Crystal	Symmetry	Theory	Mean distance d_avg of the 2 nearest atoms from the Se site [Å]
CsVAs2Se7	C2	PBEsol	2.451